First-principles data

Calculations on Cu2PS4 (space group I-42m) with r2SCAN meta-GGA yield a volume of 19.4 Å³/atom. With DFT (PBEsol), we obtain for monoclinic Cd4ZnSTe4 (space group No. 8) a volume of 30.7 Å³/atom.